[PBEsol] KBaSb in No. 216 (remark: without LO-TO splitting): highest optical phonon frequency at Γ = 117 cm^-1